Computed values

1. amorphous HfO2 with 6.7×10¹⁴ OH/cm², inhibitor layer of butanethiol (bound by BuSH + OH* → C4H9S* + H2O), grafting density 0.8 molecules/nm², 1.19 nm² simulation cell: r²SCAN+rVV10 (remark: one patch of a glass that a learned potential made) fraction of the surface covered by the molecules' van der Waals spheres 0.28, diameter of the widest opening 7.2 Å, mean height of the molecules' top atoms above the surface 2.8 Å
2. Ru(0001) (clean surface), inhibitor layer of 3-hexyne (bound by hexyne → C6H9* + ½ H2), grafting density 0.6 molecules/nm², 1.57 nm² simulation cell: r²SCAN+rVV10 fraction of the surface covered by the molecules' van der Waals spheres 0.22, diameter of the widest opening 8.6 Å, mean height of the molecules' top atoms above the surface 4.5 Å
3. bare Cu(111), inhibitor layer of benzaldehyde (bound by benzaldehyde → C7H5O* + ½ H2), 1.48 nm² cell, 0.7 molecules per nm²: r²SCAN+rVV10 (remark: this layer may not form) fraction of the surface covered by the molecules' van der Waals spheres 0.26, diameter of the widest opening 7.9 Å, mean height of the molecules' top atoms above the surface 4.1 Å
4. amorphous SiO2 with 4.1×10¹⁴ OH/cm², inhibitor layer of (dimethylamino)trimethylsilane (bound by SiMe3(NMe2) + H* → SiC3H9* + C2H7N), grafting density 0.7 molecules/nm², 1.45 nm² simulation cell: r²SCAN+rVV10 (remark: one patch of a glass that a learned potential made; the slab has a lower form) fraction of the surface covered by the molecules' van der Waals spheres 0.20, diameter of the widest opening 10.1 Å, mean height of the molecules' top atoms above the surface 2.7 Å
5. amorphous Al2O3 with 7.2 OH per nm², inhibitor layer of HCOOH (bound by HCOOH + OH* → CHO2* + H2O), 1.11 nm² cell, 0.9 molecules per nm²: r²SCAN+rVV10 (remark: one patch of a glass that a learned potential made; sensitive to the site; the slab has a lower form) fraction of the surface covered by the molecules' van der Waals spheres 0.13, diameter of the widest opening 10.0 Å, mean height of the molecules' top atoms above the surface 2.0 Å
6. amorphous Ta2O5 with 4.7 OH per nm², inhibitor layer of 3-hexyne (bound by hexyne + H* → C6H11*), 1.27 nm² cell, 0.8 molecules per nm²: r²SCAN+rVV10 (remark: one patch of a glass that a learned potential made; the slab has a lower form; this layer may not form) fraction of the surface covered by the molecules' van der Waals spheres 0.29, diameter of the widest opening 7.2 Å, mean height of the molecules' top atoms above the surface 1.6 Å
7. a-Si3N4 surface bearing 4.3 NH2 groups and 4.3 NH groups per nm², inhibitor layer of acetylacetone (enol) (bound by Hacac + NH2* → C5H7O2* + NH3), grafting density 0.9 molecules/nm², 1.16 nm² simulation cell: r²SCAN+rVV10 (remark: one patch of a glass that a learned potential made; the slab has a lower form; this layer may not form) fraction of the surface covered by the molecules' van der Waals spheres 0.27, diameter of the widest opening 7.3 Å, mean height of the molecules' top atoms above the surface 4.0 Å
8. AlN(0001) with θ(NH2) = 0.75 and θ(NH3) = 0.25 per top-layer Al atom, inhibitor layer of butylphosphonic acid (bound by BuPO3H2 → PC4H10O3* + H*), grafting density 1.0 molecules/nm², 1.00 nm² simulation cell: r²SCAN+rVV10 (remark: the polar slab has an unscreened field; this layer may not form) fraction of the surface covered by the molecules' van der Waals spheres 0.40, diameter of the widest opening 5.7 Å, mean height of the molecules' top atoms above the surface 4.9 Å
9. W(110) (clean surface), inhibitor layer of butanethiol (bound by BuSH → C4H9* + S* + ½ H2), grafting density 0.7 molecules/nm², 1.48 nm² simulation cell: r²SCAN+rVV10 (remark: the first product reacted further; this form may be reached only by further steps) fraction of the surface covered by the molecules' van der Waals spheres 0.23, diameter of the widest opening 8.3 Å, mean height of the molecules' top atoms above the surface 5.1 Å
10. bare Mo(110), inhibitor layer of C6H6 (bound by C6H6 → C6H5* + ½ H2), 1.54 nm² cell, 0.7 molecules per nm²: r²SCAN+rVV10 fraction of the surface covered by the molecules' van der Waals spheres 0.22, diameter of the widest opening 8.6 Å, mean height of the molecules' top atoms above the surface 2.8 Å
11. TiN(100) (clean surface), inhibitor layer of dichlorodimethylsilane (bound by SiMe2Cl2 → SiC2H6Cl* + Cl*), grafting density 0.6 molecules/nm², 1.78 nm² simulation cell: r²SCAN+rVV10 (remark: its electronic state is in doubt) fraction of the surface covered by the molecules' van der Waals spheres 0.24, diameter of the widest opening 10.8 Å, mean height of the molecules' top atoms above the surface 4.1 Å
12. Cl-capped silicon (100)-(2×1) surface, one Cl on each atom of the dimers, inhibitor layer of aniline (bound by aniline + Cl* → C6H6N* + HCl), grafting density 0.8 molecules/nm², 1.18 nm² simulation cell: r²SCAN+rVV10 (remark: this layer may not form) fraction of the surface covered by the molecules' van der Waals spheres 0.20, diameter of the widest opening 9.6 Å, mean height of the molecules' top atoms above the surface 4.5 Å
13. amorphous MoO3 slab with a surface OH density of 4.1 per nm², modeling the native oxide on molybdenum, inhibitor layer of butylphosphonic acid (bound by BuPO3H2 + OH* → PC4H10O3* + H2O), grafting density 0.7 molecules/nm², 1.46 nm² simulation cell: r²SCAN+rVV10 (remark: one patch of a glass that a learned potential made; sensitive to the site; some protons have moved) fraction of the surface covered by the molecules' van der Waals spheres 0.26, diameter of the widest opening 7.7 Å, mean height of the molecules' top atoms above the surface 4.3 Å